We ran r2SCAN+rVV10 on the reaction Mg(Me2amd)* + Cl* → Mg vacancy + MgCl(Me2amd)(g) (Me2amd = N,N'-dimethylacetamidinate) at a top Mg atom (originally bonded to 5 Cl) on (10-14)-oriented MgCl2 surface (1.56 nm² surface cell) (remark: not checked against measurements) and found that its E_des of the etch product is 3.08 eV. We ran ωB97M-V//r2SCAN+rVV10 on the reaction Sc(OCH3)* + 2 F* → Sc vacancy + ScF2(OCH3)(g) at a top Sc atom (originally bonded to 5 F) on fivefold site of ScF3(100) (1.62 nm² surface cell) (remark: not checked against measurements; the vacancy's form may be peculiar to r2SCAN+rVV10) and found that its E_des of the etch product is 5.67 eV.